DFT results

compound  symmetry  system  method  surface energy per unit area [J/m2]
Mn2AuN  R-3m  (11-20) surface, 8.6 Å film  PET-OMat-S (machine-learned potential)  1.42